Calculated properties

With rev-vdW-DF2//r2SCAN+rVV10, we obtain for 15.7 F per nm² adsorbed on Ir(111) bearing a (2×2) quarter-monolayer of O in fcc hollows (lateral cell area of 1.02 nm²) (remark: a rebuilt layer, which a real surface needn't reach; r2SCAN+rVV10 missed its lab check on level shifts) a vacuum level relative to the Fermi level of 8.18 eV and a shift in work function (ΔΦ) caused by the surface modification of 2.34 eV.
Calculations on Br/Ag(111) with 4.6 Br atoms nm⁻² adsorbed on the originally clean surface (lateral cell area of 0.86 nm²) with RPBE//r2SCAN+rVV10 (remark: r2SCAN+rVV10 missed its lab check on level shifts) yield a vacuum level relative to the Fermi level of 5.25 eV and a shift in work function (ΔΦ) caused by the surface modification of 0.99 eV.